Calculated properties

According to mBEEF, ZrTiMo₂Ge₂ [Pmn2₁] (remark: doubtful: it includes the strain energy of another functional's geometry) has a mixing enthalpy with respect to Pnma ZrMoGe and Pnma TiMoGe of 12.09 meV/atom.
According to HSE06 hybrid DFT, the BaGaSbF (100) surface [P4/nmm] (9.6-Å-thick slab) (remark: doubtful: it includes the strain energy of another functional's geometry) has a surface energy γ of 0.3 J m-2.
According to r2SCAN meta-GGA, the Sc₃Te₄ (110) surface [C2/m] (7.8-Å-thick slab) has a WF of 4.1 eV.
At the MS-B86bl level, Pt₂Ni [I4₁/amd] shows a density of states N(E) averaged over approximately EF ± 0.4 eV of 1.200 states/eV per atom, a spin polarization around the Fermi energy of -37.12 % and a largest on-site spin moment of 0.944 Bohr magnetons.
At the r2SCAN meta-GGA level, the In₈Se (110) surface [I4/mmm] (16.0-Å-thick slab) shows an average nearest-neighbor distance of 3.113 angstrom, a film thickness (nucleus to nucleus) of 13.35 angstrom and a minimum interatomic distance of 2.970 angstrom.
At the DFT (PBEsol) level, neutral V(Ru) (site 1 of 4) in Nb₃Ru₇Ir₂ [P4̄m2] (supercell size: 48 atoms, reference: pure elements) shows an E_form of 2.6 eV.
According to DFT (PBEsol), the GdScSb (100) surface [P4/nmm] (8.6-Å-thick slab) has a surface energy γ of 1.2 J m-2.
According to MS-B86bl, In substituting for Cd (site 3 of 3) in CdI2 [P-3m1] (1 in 12) has a total spin magnetic moment of the cell of 1 Bohr magnetons and a largest on-site spin moment of 0.339 Bohr magnetons.
At the r2SCAN+rVV10 level, P(S) (site 2 of 3) in NbW₃S₃Se₅ [Pm] (1/6 substitution) shows an a-axis length of 5.719 angstrom, a length of lattice vector b of 3.306 angstrom, a c-axis length of 12.70 angstrom, an avg. dopant–NN distance (3 neighbors) of 2.421 angstrom and a relative change in volume per atom of -0.317 %.
According to r2SCAN meta-GGA, the (010) surface of PbN3Br [Pnma] (6.3 Å film) has an average nearest-neighbor distance of 1.794 angstrom, a film thickness (nucleus to nucleus) of 5.433 angstrom and a minimum interatomic distance of 1.160 angstrom.
According to HSE06 hybrid DFT, the EuIn₄ (110) surface [C2/m] (8.8-Å-thick slab) (remark: doubtful: it includes the strain energy of another functional's geometry) has a surface energy γ of 0.6 J m-2.
At the HSE06 hybrid DFT level, the (100) surface of MnAg3S4 [I-42m] (5.6 Å film) shows a CBM depth below vacuum of 5.4 eV.